Simulation summary

According to HSE06-D3(BJ)//r²SCAN+rVV10, the reaction C4H7O2* + H* → C3H8 + CO2* at a full inhibitor layer of butanoic acid (bound by nPrCOOH + OH* → C4H7O2* + H2O; 5.0 per nm²) on amorphous HfO₂ with 6.7×10¹⁴ OH/cm² (in-plane cell area 1.19 nm²) (remark: r2SCAN+rVV10 missed its lab check on layers' densities and losses; one patch of a glass that a learned potential made) has an activation barrier of 3.32 eV. At the rev-vdW-DF2//r²SCAN+rVV10 level, the reaction Cl* + H* → HCl(g) (recombinative desorption) with one atom from each of two neighbouring top atoms that aren't dimerised (SiH-Cl and SiH-H) on otherwise H-covered silicon(001)-2×1, strained by −1.5% in-plane (in-plane supercell area 2.29 nm²) (remark: r2SCAN+rVV10 missed its lab check on barriers; a lower path may exist) shows an activation barrier of 1.93 eV and a reverse barrier (from the adsorbed products) of 1.21 eV. At the HSE06-D3(BJ)//r²SCAN+rVV10 level, the ligand transfer F* + HBr → Br* + HF, which hands Br to the added Al atom (originally bonded to 5 F) on α-AlF₃(011̄2) decorated with a single added AlF₃ unit (1.92 nm² slab cell) (remark: r2SCAN+rVV10 missed its lab check on barriers; the barrier may be largely the molecule's release from another site) shows an activation barrier (from the adsorbed state) of 1.54 eV, a transition-state energy (relative to the separated reactants) of 0.61 eV and a reverse barrier (from the adsorbed products) of 0.59 eV. At the RPBE//r²SCAN+rVV10 level, the reaction CH3* + H* → CH4(g) (recombinative desorption) at two neighbouring top atoms (Si-CH3 and Si-H) on (0001)-oriented 4H-SiC with an otherwise H-saturated surface (A_cell = 0.98 nm²) (remark: r2SCAN+rVV10 missed its lab check on barriers; a spin crossing wasn't calculated) shows an activation barrier of 3.19 eV and a reverse barrier (from the adsorbed products) of 0.27 eV.